DFT results

Ru2Co intermetallic (P-6m2), (11-20) surface, d_slab = 5.3 Å by PET-OMat-S (machine-learned potential) -> E_surf 2.90 J/m²
Sc6As5Se(010) slab (C2/m), d_slab = 17.2 Å by DFT-LDA -> calculated energy band gap 0.00 eV
CaYPt2 intermetallic (Fm-3m), (110) surface, d_slab = 4.9 Å by r²SCAN -> E_surf 0.92 J/m²
TaNi4Al5 (P4/mmm), (101) surface, 11.2 Å film by r²SCAN -> E_surf 2.44 J/m²
Sr6Sb3O2, (101)-oriented film, around 15 Å in thickness, indices relative to the ordered structure's axes, outermost O exchanged for S by HSEsol -> electron work function 3.67 eV
YHBrI (P6_3mc), atomically thin sheet, layer count 1 by HSE06+D3 (remark: doubtful) -> CBM depth below vacuum 2.30 eV
Ti2CoNi2Si4 (titanium cobalt nickel silicide) (P3m1), (11-20) surface, d_slab = 5.8 Å by HSE (remark: doubtful: it includes the strain energy of another functional's geometry) -> E_surf 2.19 J/m²
Nb2Co2GaSb (niobium cobalt gallium antimonide) (I-42d) by r2SCAN+rVV10 (remark: doubtful) -> electron band mass 0.30 m_e
ZnCu2GeTe4 (I-42m), C at the Zn position, substitution level 1/4 by HSE -> calculated HOMO-LUMO gap 0.000 eV
Ru4Ir4Co intermetallic (I4/mmm), neutral Ru vacancy, pure-element reservoirs, 27-atom supercell by GGA-PBEsol -> formation energy 2.66 eV
V5Se2S2 (C2/m), neutral S-on-Se antisite, 27-site supercell by DFT-LDA -> electronic density of states near the Fermi level (within about 0.4 eV) 0.720 states/eV per atom
Na2MnSnBr6 (sodium manganese tin bromide) (R3), neutral Br-on-Sn antisite, 40-site supercell by PBEsol+SOC -> total magnetization of the cell 17.02 μB, highest spin magnetic moment among all atomic sites 4.308 μB, largest single-atom μ_orb (magnitude) 0.109 μB